Simulation summary

| Formula | Symmetry | System | Functional | Calculated E_gap [eV] |
|---|---|---|---|---|
| YScO4 (010) surface | Cm | film thickness 7.1 Å | HSE06 | 4.1 |
| Bi2InS4I (010) surface | C2/m | film thickness 7.9 Å | HSE06 | 3.0 |